SevenNet-l3i5 (machine-learned potential) gives Ni$_{2}$Ge$_{3}$ [P-3m1] an elastic constant C11 of 121.9 GPa, an elastic constant C12 of 107.2 GPa, an elastic constant C13 of 101.6 GPa, an elastic constant C33 of 133.2 GPa and an elastic constant C44 of 8.33 GPa.

PBE0@PBE predicts that the BAl$_{2}$P$_{2}$As(100) surface [Imm2] (5.5 Å thick) has an electron affinity of 4.58 eV.

revPBE predicts that a neutral S-on-Al antisite in Al2S3 [R-3c] (30-atom cell) has a calculated gap between filled and empty levels of 0.118 eV.

r2SCAN gives the point defect As$_\text{Te}$ (next to 1 Cd and 3 Zn) in Cd$_{3}$ZnSeTe$_{3}$ [R3m] (substitution level 1/12) a lattice constant a of 4.435 Å, a lattice constant c of 44.21 Å, a mean distance from the doped site to its 4 nearest neighbours of 2.489 Å and a change in volume per atom of -1.706 %.

PBE predicts that the point defect Cl$_\text{O}$ (5-fold site) in Ba$_{2}$LaNbO$_{6}$ [C2/m] (doped with 16.7% chlorine) (remark: doubtful: the moment doesn't fit the electron count, so bands are partly filled on this k-mesh) has a net spin moment of the cell of 0.843 μB and a largest spin moment on one atom of 0.476 μB.

LDA gives Cu$_{2}$MnSiS$_{4}$ [Pmn2$_{1}$] (remark: doubtful) a hole mass (harmonic mean over directions) of 0.744 m_e.

PBE predicts that a 2D sheet of PbCl$_{2}$ has a lattice constant a of 4.375 Å, a mean distance to the nearest neighbour of 2.937 Å, a height between the outermost atoms of 2.998 Å and a mean distance from Cl to its 3 nearest neighbours of 2.937 Å.

BLYP gives the neutral point defect Si$_\text{i}$ in β-Si$_{3}$N$_{4}$ (supercell of 28 atoms) a calculated widest gap near the Fermi level of 1.927 eV and a calculated gap between filled and empty levels of 1.076 eV. Experimentally, undoped Si3N4 (amorphous) has a band gap of 5.0 eV (298 K).

PBE gives the rhombohedral Sb(10-11) surface (14.4 Å thick) a density of states within about 0.2 eV of the Fermi level of 0.173 states/eV per atom.

PBE gives the HfCd(110) surface [P4/nmm] (4.3 Å thick) a work function of 3.70 eV.

rev-vdW-DF2 gives a sheet of BP [P63/mmc] (5 layers) an ionization potential of 5.34 eV.

PBE gives the BVS$_{4}$(100) surface [I-4] (10.1 Å thick) (remark: doubtful: the gap is so narrow that the bands may be crossed or inverted) a calculated smallest direct gap of 0.131 eV.

PET-OMat-S (machine-learned potential) gives Y$_{3}$Sc$_{3}$FeSbP [Pm] a bulk modulus of 65 GPa.

PET-OMat-S (machine-learned potential) predicts that the C14 Be$_{2}$Fe(10-10) surface (3.6 Å thick) has a surface energy of 2.84 J/m2.

r2SCAN gives a 2D sheet of ZrSnTe$_{4}$ a work function of 5.33 eV.

r²SCAN+D3(BJ) gives a 2D sheet of VSe$_{2}$ [P-3m1] (2 ML) a mean distance to the nearest neighbour of 2.468 Å, a height between the outermost atoms of 9.304 Å and a mean spacing of the layers of 6.186 Å.